Simulation summary

wurtzite GaN doped with 16.7% B on the cation sites, (0001) film at -2% biaxial strain, one quasi-random Ga40B8N48 cell, single domain | r2SCAN+rVV10 (remark: not checked against measurements) | piezoelectric constant e33 -0.13 C/m² | piezoelectric constant e31 -0.60 C/m² | piezoelectric constant e15 -0.37 C/m² | piezoelectric constant e31,f of a clamped film -0.57 C/m²
wurtzite GaN alloyed with Ca and Ti at 25% and 25% of the cation sites, respectively, stress-free, one quasi-random Ga24Ca12Ti12N48 cell, single domain | DFT-PBEsol (remark: not checked against measurements) | piezoelectric constant e33 1.53 C/m² | piezoelectric constant e31 -0.47 C/m² | piezoelectric constant e15 -0.26 C/m² | piezoelectric constant e31,f of a clamped film -1.37 C/m²
orthorhombic (oIII, Pca2_1) ZrO2 with 1.56% of its oxygen sites left vacant without charge compensation, (001) film at 0% biaxial strain, Zr32O63 cell, single domain, axis 1 the long one and 3 along the polarization as counted from fluorite | DFT (LDA) (remark: not checked against measurements) | piezoelectric constant e33 -1.99 C/m² | piezoelectric constant e31 -1.14 C/m² | piezoelectric constant e32 -1.70 C/m² | piezoelectric constant e15 -0.17 C/m² | piezoelectric constant e24 0.76 C/m²
Si-doped polar orthorhombic ZrO2 (Pca2₁) with Si on 6.25% of cation sites, stress-free, one quasi-random Zr30Si2O64 cell, single domain, axis 1 the long one and 3 along the polarization as counted from fluorite | DFT-r2SCAN (remark: not checked against measurements; the polar phase is strongly distorted) | piezoelectric constant e33 -1.60 C/m² | piezoelectric constant e31 -1.98 C/m² | piezoelectric constant e32 -1.64 C/m² | piezoelectric constant e15 -0.37 C/m² | piezoelectric constant e24 0.79 C/m²